First-principles data

When monoclinic ordered Na0.5Li1.5SO4 in P2 is calculated with DD-r2SCANH, the calculated bandgap energy is 10.8 eV.